Relaxed structures from a DFT study of In on Ge's site next to interstitial Li in Ge (Fd-3m)

They can include metastable forms and reference structures, such as a clean host or a free molecule. Learned potentials proposed many of the starting structures, and made any amorphous part.

A periodic cell (Ge255InLi), relaxed in HSE06:
257
Lattice="-11.372 11.372 11.372 11.372 -11.372 11.372 11.372 11.372 -11.372" pbc="T T T"
Ge 9.896 12.746 -9.896
Ge 8.526 8.524 -8.526
Ge 11.352 11.355 -8.507
Ge 8.46 14.156 -8.46
Ge 12.792 7.108 -7.11
Ge 9.954 9.926 -7.09
Ge 7.047 12.758 -7.047
Ge 8.528 5.684 -5.683
Ge 5.684 8.524 -5.684
Ge 11.371 8.513 -5.672
Ge 8.533 11.355 -5.673
Ge 5.657 14.219 -5.658
Ge 7.106 4.263 -4.264
Ge 12.793 4.265 -4.265
Ge 4.262 7.103 -4.262
Ge 9.95 7.097 -4.255
Ge 15.628 7.111 -4.272
Ge 7.103 9.942 -4.256
Ge 9.949 12.792 -4.262
Ge 7.107 15.634 -4.259
Ge 4.266 18.473 -4.266
Ge 4.247 12.79 -4.247
Ge 19.879 2.862 -2.86
Ge 17.045 5.681 -2.859
Ge 8.527 2.843 -2.843
Ge 5.68 5.681 -2.838
Ge 11.371 5.679 -2.838
Ge 2.841 8.526 -2.841
Ge 8.529 8.523 -2.839
Ge 14.211 8.531 -2.844
Ge 5.683 11.37 -2.839
Ge 2.833 14.216 -2.834
Ge 12.794 1.425 -1.418
Ge 4.256 4.259 -1.417
Ge 9.948 4.262 -1.419
Ge 15.633 4.265 -1.422
Ge 1.423 7.098 -1.423
Ge 7.106 7.104 -1.42
Ge 12.791 7.108 -1.422
Ge 4.264 9.948 -1.42
Ge 9.95 9.95 -1.421
Ge 1.417 12.792 -1.418
Ge 7.107 12.792 -1.419
Ge 4.263 15.636 -1.419
Ge 1.422 18.48 -1.423
In 0.102 2.74 -0.103
Ge 8.527 0 0
Ge 19.879 -0.017 0.019
Ge 5.686 2.842 -0.001
Ge 11.37 2.841 -0.001
Ge 17.055 2.834 -0.008
Ge 2.86 5.707 0.019
Ge 8.527 5.685 0.001
Ge 14.212 5.685 -0.002
Ge 0.008 8.531 -0.008
Ge 5.702 8.543 0.001
Ge 11.371 8.529 0
Ge 2.844 11.372 0
Ge 8.535 11.377 0.001
Ge 0.001 14.216 -0.001
Ge 5.686 14.215 0.001
Ge 2.842 17.059 0
Ge 0 19.901 -0.001
Ge 1.416 -1.414 1.417
Ge 7.106 -1.421 1.421
Ge 12.793 -1.422 1.422
Ge 4.256 1.426 1.417
Ge 9.948 1.424 1.419
Ge 15.633 1.42 1.423
Li -1.401 4.244 1.401
Ge 7.106 4.264 1.422
Ge 12.792 4.259 1.416
Ge 18.461 4.265 1.422
Ge -1.423 7.125 1.422
Ge 4.289 7.124 1.418
Ge 9.949 7.107 1.421
Ge 15.63 7.107 1.419
Ge 1.422 9.953 1.423
Ge 7.117 9.959 1.422
Ge -1.417 12.794 1.416
Ge 4.264 12.793 1.422
Ge 1.419 15.638 1.419
Ge -1.422 18.48 1.422
Ge 1.468 4.318 1.476
Ge 2.838 -2.838 2.839
Ge 8.528 -2.84 2.841
Ge 5.68 0.005 2.838
Ge 11.371 0.005 2.837
Ge 17.045 -0.017 2.838
Ge 8.527 2.844 2.843
Ge 14.212 2.84 2.842
Ge 5.691 5.689 2.846
Ge 11.369 5.676 2.833
Ge -2.849 8.534 2.849
Ge 2.859 8.541 2.838
Ge 8.531 8.532 2.844
Ge 14.212 8.527 2.841
Ge 0.002 11.374 2.842
Ge 5.691 11.376 2.843
Ge -2.833 14.217 2.833
Ge 2.837 14.215 2.837
Ge -0.001 17.059 2.842
Ge 5.683 17.058 2.841
Ge 2.86 2.862 2.865
Ge 0.058 5.754 2.912
Ge 12.792 7.09 4.248
Ge -4.248 12.794 4.248
Ge 12.792 -4.268 4.266
Ge 4.262 -1.42 4.261
Ge 9.95 -1.413 4.255
Ge 15.628 -1.43 4.269
Ge 1.423 1.42 4.256
Ge 7.106 1.422 4.262
Ge 12.791 1.42 4.265
Ge -1.423 4.265 4.283
Ge 4.289 4.26 4.282
Ge 9.949 4.264 4.264
Ge 15.63 4.262 4.265
Ge -4.268 7.11 4.268
Ge 7.112 7.109 4.266
Ge 1.456 7.167 4.324
Ge -1.42 9.956 4.265
Ge 4.272 9.958 4.269
Ge 9.951 9.951 4.266
Ge 1.422 12.795 4.265
Ge 7.11 12.794 4.266
Ge -1.421 15.637 4.264
Ge 4.255 15.636 4.255
Ge -4.267 18.475 4.266
Ge 8.526 -5.683 5.681
Ge 14.21 -5.691 5.692
Ge 5.684 -2.841 5.681
Ge 11.371 -2.829 5.67
Ge 2.841 0.001 5.684
Ge 8.529 0.004 5.681
Ge 14.211 -0.002 5.688
Ge 0.008 2.834 5.689
Ge 5.701 2.843 5.7
Ge 11.371 2.843 5.686
Ge -2.849 5.691 5.692
Ge 2.859 5.681 5.698
Ge 8.531 5.686 5.689
Ge 14.212 5.683 5.685
Ge -5.688 8.531 5.688
Ge 5.69 8.531 5.688
Ge 11.372 8.503 5.661
Ge -0.005 8.557 5.714
Ge -2.841 11.374 5.685
Ge 2.844 11.376 5.688
Ge 8.533 11.377 5.692
Ge -5.661 14.214 5.661
Ge -0.001 14.215 5.686
Ge 5.671 14.215 5.67
Ge 2.838 17.057 5.681
Ge 12.788 -7.113 7.116
Ge 9.954 -4.248 7.083
Ge 1.42 -1.422 7.106
Ge 7.103 -1.414 7.1
Ge 12.792 -1.424 7.108
Ge 4.264 1.423 7.106
Ge 9.95 1.421 7.107
Ge 1.422 4.265 7.11
Ge 7.117 4.264 7.117
Ge 12.791 4.264 7.109
Ge -1.42 7.107 7.113
Ge 4.272 7.111 7.116
Ge 9.951 7.109 7.108
Ge -4.259 9.948 7.106
Ge 12.796 9.911 7.068
Ge 1.425 9.967 7.124
Ge 7.111 9.952 7.11
Ge -7.069 12.791 7.068
Ge -1.422 12.795 7.108
Ge 4.266 12.795 7.108
Ge 7.09 15.632 7.083
Ge 11.352 -5.665 8.512
Ge 8.533 -2.831 8.513
Ge 0 -0.002 8.529
Ge 5.683 0.004 8.528
Ge 11.372 0 8.528
Ge -2.843 2.84 8.532
Ge 2.844 2.842 8.529
Ge 8.535 2.843 8.534
Ge -5.685 5.683 8.531
Ge 0.002 5.685 8.532
Ge 5.691 5.685 8.533
Ge 11.372 5.687 8.529
Ge -8.525 8.523 8.525
Ge -2.841 8.527 8.531
Ge 2.844 8.531 8.533
Ge 8.533 8.534 8.534
Ge 11.388 11.323 8.481
Ge -5.68 11.367 8.524
Ge -0.002 11.381 8.538
Ge 5.688 11.373 8.531
Ge -8.481 14.198 8.481
Ge 2.842 14.214 8.528
Ge -9.813 12.656 9.813
Ge 9.896 -7.054 9.904
Ge 7.047 -4.205 9.915
Ge 4.247 -1.405 9.947
Ge 9.949 -1.419 9.95
Ge 1.417 1.425 9.95
Ge 7.107 1.423 9.95
Ge -7.069 9.911 9.948
Ge -4.265 12.792 9.949
Ge 7.116 12.792 9.949
Ge -1.417 4.259 9.952
Ge 4.264 4.265 9.951
Ge 9.953 4.266 9.953
Ge -4.248 7.09 9.951
Ge 1.422 7.107 9.953
Ge 7.11 7.108 9.952
Ge -1.422 9.951 9.953
Ge 4.266 9.95 9.952
Ge 9.955 9.958 9.955
Ge 8.46 -5.618 11.313
Ge 5.657 -2.815 11.377
Ge 2.834 0.009 11.374
Ge 8.529 0.002 11.37
Ge 0.001 2.841 11.374
Ge 5.686 2.844 11.372
Ge -2.834 5.676 11.374
Ge 2.837 5.679 11.373
Ge 8.529 5.687 11.373
Ge -5.661 8.503 11.372
Ge -0.001 8.529 11.373
Ge 5.671 8.513 11.373
Ge -8.481 11.323 11.356
Ge 2.842 11.37 11.372
Ge 1.419 -1.421 12.793
Ge 7.107 -1.416 12.791
Ge -1.419 1.424 12.795
Ge 4.263 1.424 12.793
Ge -4.265 4.263 12.795
Ge 1.419 4.262 12.795
Ge 7.107 4.265 12.793
Ge -7.108 7.108 12.793
Ge -1.421 7.107 12.795
Ge 4.255 7.097 12.794
Ge 7.09 9.926 12.79
Ge 5.68 -5.681 14.221
Ge 0 0 14.217
Ge 5.687 0.002 14.213
Ge -2.843 2.844 14.216
Ge 2.842 2.843 14.217
Ge -0.001 5.685 14.216
Ge 5.683 5.684 14.216
Ge 2.838 8.523 14.215
Ge 4.266 -1.424 15.63
Ge 1.423 1.42 15.637
Ge -1.422 4.264 15.638
Ge 4.264 4.263 15.638
Ge -4.266 7.109 15.632
Ge 2.847 -0.005 17.052
Ge 0 2.842 17.058
Ge -1.417 1.426 18.488

A periodic cell (Ge255InLi), relaxed in r2SCAN:
257
Lattice="-11.352 11.352 11.352 11.352 -11.352 11.352 11.352 11.352 -11.352" pbc="T T T"
Ge 9.878 12.723 -9.879
Ge 8.51 8.509 -8.511
Ge 11.332 11.334 -8.492
Ge 8.444 14.13 -8.445
Ge 12.769 7.096 -7.098
Ge 9.936 9.908 -7.077
Ge 7.035 12.735 -7.035
Ge 8.513 5.674 -5.673
Ge 5.673 8.509 -5.674
Ge 11.351 8.498 -5.661
Ge 8.518 11.335 -5.663
Ge 5.647 14.194 -5.648
Ge 7.093 4.256 -4.257
Ge 12.77 4.257 -4.257
Ge 4.254 7.091 -4.255
Ge 15.6 7.099 -4.265
Ge 9.931 12.769 -4.254
Ge 7.094 15.606 -4.251
Ge 4.258 18.441 -4.258
Ge 9.933 7.085 -4.248
Ge 7.09 9.925 -4.249
Ge 4.239 12.767 -4.24
Ge 19.844 2.857 -2.855
Ge 17.015 5.671 -2.854
Ge 8.512 2.838 -2.838
Ge 5.67 5.671 -2.833
Ge 11.351 5.669 -2.832
Ge 2.836 8.511 -2.836
Ge 8.514 8.508 -2.834
Ge 14.186 8.516 -2.839
Ge 5.673 11.351 -2.834
Ge 2.828 14.192 -2.829
Ge 12.771 1.422 -1.415
Ge 4.248 4.252 -1.414
Ge 9.931 4.254 -1.416
Ge 15.606 4.258 -1.42
Ge 1.42 7.086 -1.42
Ge 7.093 7.092 -1.418
Ge 12.768 7.095 -1.42
Ge 4.257 9.931 -1.417
Ge 9.932 9.932 -1.419
Ge 1.415 12.77 -1.415
Ge 7.094 12.77 -1.417
Ge 4.256 15.608 -1.416
Ge 1.42 18.447 -1.42
In 0.103 2.734 -0.103
Ge 8.512 0 0
Ge 19.844 -0.018 0.02
Ge 5.675 2.837 -0.001
Ge 11.35 2.836 -0.001
Ge 17.024 2.829 -0.009
Ge 2.855 5.698 0.02
Ge 8.512 5.675 0.001
Ge 14.187 5.675 -0.002
Ge 0.008 8.517 -0.009
Ge 5.692 8.528 0.001
Ge 11.351 8.514 0
Ge 2.839 11.352 0
Ge 8.52 11.357 0.001
Ge 0.001 14.191 -0.001
Ge 5.676 14.19 0.001
Ge 2.837 17.029 0
Ge 0 19.866 -0.001
Ge 1.414 -1.411 1.414
Ge 7.093 -1.419 1.418
Ge 12.77 -1.42 1.42
Ge 4.248 1.424 1.414
Ge 9.931 1.421 1.417
Ge 15.606 1.417 1.42
Li -1.403 4.241 1.403
Ge 7.094 4.257 1.419
Ge 12.769 4.251 1.414
Ge 18.426 4.258 1.42
Ge -1.42 7.116 1.42
Ge 4.281 7.112 1.415
Ge 9.932 7.094 1.418
Ge 15.602 7.096 1.417
Ge 1.42 9.936 1.42
Ge 7.105 9.942 1.419
Ge -1.414 12.772 1.414
Ge 4.257 12.771 1.42
Ge 1.416 15.61 1.417
Ge -1.42 18.448 1.419
Ge 1.467 4.311 1.473
Ge 2.833 -2.833 2.833
Ge 8.513 -2.835 2.836
Ge 5.67 0.005 2.833
Ge 11.351 0.005 2.832
Ge 17.015 -0.017 2.833
Ge 8.512 2.839 2.838
Ge 14.187 2.836 2.837
Ge 5.68 5.679 2.841
Ge 11.35 5.666 2.828
Ge -2.845 8.521 2.844
Ge 2.854 8.526 2.834
Ge 8.516 8.517 2.839
Ge 14.187 8.513 2.836
Ge 0.002 11.355 2.837
Ge 5.681 11.356 2.838
Ge -2.828 14.192 2.828
Ge 2.832 14.19 2.832
Ge -0.001 17.029 2.838
Ge 5.673 17.028 2.836
Ge 2.855 2.857 2.86
Ge 0.059 5.745 2.907
Ge 9.933 -1.41 4.247
Ge 1.42 1.417 4.248
Ge 12.77 7.078 4.24
Ge -4.24 12.772 4.24
Ge 4.247 15.609 4.247
Ge 12.769 -4.26 4.258
Ge 4.254 -1.417 4.253
Ge 15.6 -1.427 4.261
Ge 7.093 1.42 4.254
Ge 12.768 1.418 4.258
Ge -1.42 4.258 4.278
Ge 4.281 4.253 4.275
Ge 9.932 4.256 4.257
Ge 15.602 4.254 4.258
Ge -4.261 7.098 4.26
Ge 7.099 7.096 4.259
Ge 1.454 7.155 4.317
Ge -1.417 9.939 4.258
Ge 4.264 9.941 4.261
Ge 9.933 9.933 4.258
Ge 1.419 12.773 4.258
Ge 7.097 12.772 4.258
Ge -1.419 15.61 4.257
Ge -4.259 18.442 4.259
Ge 8.511 -5.673 5.671
Ge 14.185 -5.681 5.682
Ge 5.673 -2.836 5.671
Ge 11.351 -2.824 5.66
Ge 2.836 0.001 5.674
Ge 8.514 0.004 5.67
Ge 14.186 -0.001 5.678
Ge 0.008 2.829 5.68
Ge 5.692 2.838 5.691
Ge 11.351 2.838 5.676
Ge -2.845 5.682 5.683
Ge 2.854 5.671 5.689
Ge 8.516 5.676 5.679
Ge 14.187 5.674 5.675
Ge -5.679 8.516 5.678
Ge -0.005 8.542 5.704
Ge 5.68 8.516 5.678
Ge 11.352 8.488 5.65
Ge -2.836 11.354 5.675
Ge 2.839 11.356 5.678
Ge 8.518 11.357 5.682
Ge -5.651 14.189 5.65
Ge -0.001 14.191 5.676
Ge 5.661 14.19 5.66
Ge 2.833 17.027 5.67
Ge 12.766 -7.1 7.103
Ge 9.936 -4.239 7.07
Ge 1.417 -1.419 7.093
Ge 7.09 -1.411 7.087
Ge 12.769 -1.421 7.095
Ge 4.257 1.42 7.093
Ge 9.932 1.419 7.095
Ge 1.42 4.258 7.098
Ge 7.105 4.257 7.104
Ge 12.768 4.256 7.096
Ge -1.417 7.096 7.101
Ge 4.264 7.099 7.103
Ge 9.933 7.096 7.095
Ge -4.251 9.931 7.094
Ge 1.422 9.95 7.112
Ge 7.098 9.935 7.097
Ge 12.773 9.893 7.055
Ge -7.056 12.768 7.055
Ge -1.419 12.773 7.096
Ge 4.259 12.772 7.095
Ge 7.077 15.605 7.07
Ge 11.332 -5.654 8.497
Ge 8.518 -2.826 8.498
Ge 0 -0.002 8.514
Ge 5.673 0.004 8.513
Ge 11.352 0 8.512
Ge -2.838 2.836 8.517
Ge 2.839 2.837 8.514
Ge 8.52 2.838 8.52
Ge -5.675 5.674 8.517
Ge 0.002 5.675 8.517
Ge 5.681 5.675 8.518
Ge 11.351 5.677 8.514
Ge -8.51 8.508 8.51
Ge -2.836 8.513 8.517
Ge 2.839 8.516 8.518
Ge 8.518 8.519 8.519
Ge -5.67 11.347 8.51
Ge 11.368 11.303 8.466
Ge -0.002 11.361 8.523
Ge 5.678 11.353 8.516
Ge -8.466 14.173 8.466
Ge 2.837 14.189 8.512
Ge -9.795 12.632 9.795
Ge 9.878 -7.041 9.885
Ge 7.035 -4.197 9.898
Ge 4.239 -1.402 9.93
Ge 9.931 -1.416 9.932
Ge 1.415 1.423 9.932
Ge 7.094 1.421 9.932
Ge -1.414 4.251 9.934
Ge 4.257 4.257 9.933
Ge 9.935 4.258 9.936
Ge -4.24 7.078 9.934
Ge 1.419 7.095 9.935
Ge 7.097 7.096 9.934
Ge -7.056 9.893 9.931
Ge -1.419 9.934 9.936
Ge 4.259 9.933 9.935
Ge 9.938 9.941 9.938
Ge -4.258 12.769 9.932
Ge 7.103 12.769 9.932
Ge 8.444 -5.607 11.292
Ge 8.514 0.003 11.35
Ge -8.466 11.303 11.335
Ge 5.647 -2.81 11.357
Ge 2.828 0.009 11.354
Ge 0.001 2.837 11.354
Ge 5.676 2.839 11.352
Ge -2.828 5.666 11.354
Ge 2.832 5.669 11.353
Ge 8.514 5.677 11.353
Ge -5.651 8.488 11.352
Ge -0.001 8.514 11.353
Ge 5.661 8.498 11.353
Ge 2.837 11.35 11.352
Ge 1.416 -1.418 12.771
Ge 7.094 -1.413 12.769
Ge -1.417 1.421 12.773
Ge 4.256 1.421 12.771
Ge -4.257 4.256 12.772
Ge 1.416 4.254 12.773
Ge 7.095 4.258 12.77
Ge -7.096 7.096 12.77
Ge -1.419 7.094 12.772
Ge 4.247 7.085 12.771
Ge 7.077 9.908 12.767
Ge 5.669 -5.67 14.196
Ge -0.001 0 14.192
Ge 5.677 0.002 14.188
Ge -2.838 2.839 14.191
Ge 2.837 2.838 14.192
Ge -0.001 5.675 14.191
Ge 5.673 5.674 14.191
Ge 2.833 8.508 14.19
Ge 4.258 -1.421 15.603
Ge 1.42 1.417 15.609
Ge -1.42 4.257 15.61
Ge 4.256 4.256 15.61
Ge -4.259 7.096 15.605
Ge 2.842 -0.005 17.022
Ge 0 2.837 17.028
Ge -1.414 1.424 18.455
